Calculated properties

At the WC level, Ni substituting for Al (site 2 of 3) in SrGa2Al6 [P4/mmm] (1 in 24) (remark: doubtful) shows an average DOS within approximately ±0.4 eV of the Fermi level of 0.402 states/eV per atom.
At the rMGGAC level, A15 Ta3Au [#223] shows an average DOS within approximately ±0.4 eV of the Fermi level of 1.055 states/eV per atom.
According to LDA, Co10NiCu [#156] has an average DOS within approximately ±0.4 eV of the Fermi level of 1.115 states/eV per atom, a spin polarization ratio near the Fermi energy of -31.08 % and a highest spin moment of any atom of 1.580 Bohr magnetons.
According to HISS, TaMoCuAl8 [Cm] (remark: doubtful: the average over energy may be far from the value at the Fermi level itself, and can even change the other way) has an average DOS within approximately ±0.4 eV of the Fermi level of 0.158 states/eV per atom.
At the PBEsol level, Mn replacing Nb (Mn_Nb) in NbW3Mo2C3 [#156] (1 in 4) shows an average DOS within approximately ±0.4 eV of the Fermi level of 0.468 states/eV per atom.
According to r2SCAN, Ta replacing Ti (Ta_Ti) in Ti2RuAu [#123] (1 in 16) has an average DOS within approximately ±0.4 eV of the Fermi level of 0.783 states/eV per atom.
According to r2SCAN+SOC, Ba3Sr3La2In8 [I4/mmm] has an average DOS within approximately ±0.4 eV of the Fermi level of 0.601 states/eV per atom.
According to SOGGA, Hf4V4SiGe3 [#38] has an average DOS within approximately ±0.4 eV of the Fermi level of 0.575 states/eV per atom.
According to r2SCAN, Ti6Sn2O [P-3m1] has an average DOS within approximately ±0.4 eV of the Fermi level of 0.911 states/eV per atom.
According to HSE06, a neutral vanadium-on-Al antisite in VMoMnFeAl [#160] (35-atom cell) has an average DOS within approximately ±0.4 eV of the Fermi level of 0.389 states/eV per atom.
According to PBEsol, D022 NbAl3 [I4/mmm] has an average DOS within approximately ±0.4 eV of the Fermi level of 0.172 states/eV per atom.
According to LDA, chromium gallium carbide MAX phase [#194] has an average DOS within approximately ±0.4 eV of the Fermi level of 0.937 states/eV per atom.
At the vdW-DF3-opt2 level, O replacing N (O_N) (next to 3 Mo and 3 Ti) in TiMo2RuN4 [#164] (1 in 16) (remark: doubtful: the cells may differ in a second way, such as a distortion that only some of them made, so their differences needn't come from the stated change) shows an average DOS within approximately ±0.4 eV of the Fermi level of 0.620 states/eV per atom.
According to r2SCAN, a neutral Sn vacancy (V_Sn) in Ti6GaSn2 [#157] (27-atom cell) has an average DOS within approximately ±0.4 eV of the Fermi level of 1.018 states/eV per atom.
At the r2SCAN+D4 level, Cu3AsSe4 [#215] shows an average DOS within approximately ±0.4 eV of the Fermi level of 0.419 states/eV per atom.
According to HSE06, Ga3Al5N7As [Cm] has an average DOS within approximately ±0.4 eV of the Fermi level of 0.015 states/eV per atom.